Simulation summary

Zr8N3O2 in C2/m
functional: PBEsol
average volume per atom: 14.5 Å^3/atom

Li8Be4Sn3Ge in P-43m
functional: TM
remark: doubtful: the cell isn't fully relaxed
average volume per atom: 13.6 Å^3/atom

Ti3TaW4 in Cmm2
functional: PET-OMAD-S (machine-learned potential)
average volume per atom: 15.9 Å^3/atom

InSeS in Cm
functional: BEEF-vdW
average volume per atom: 26.9 Å^3/atom

La4BiAsPTe in P2/m
functional: HSE12s
average volume per atom: 31.7 Å^3/atom

Ni8Au3 in C2/m
functional: PET-OMat-S (machine-learned potential)
average volume per atom: 12.7 Å^3/atom

Mn3PtNi4 in C2/m
functional: MACE-MPA-0 (machine-learned potential)
average volume per atom: 12.6 Å^3/atom

B4AsP3 in P-43m
functional: LAK
average volume per atom: 12.3 Å^3/atom

TaRhZn2 in Cmm2
functional: r2SCAN+SOC
average volume per atom: 14.8 Å^3/atom

SrLa2Cu6 in P6/mmm
functional: PET-OMAD-S (machine-learned potential)
remark: doubtful: it relaxed to a cell whose proportions differ from the given one's by over 8%
average volume per atom: 19.9 Å^3/atom

Sr2Mn2SnO8 in C2/m
functional: PET-OMat-S+D3(BJ) (machine-learned potential)
average volume per atom: 13.6 Å^3/atom

Mg4TaNbO9 in P3c1
functional: MACE-MPA-0 (machine-learned potential)
average volume per atom: 11.2 Å^3/atom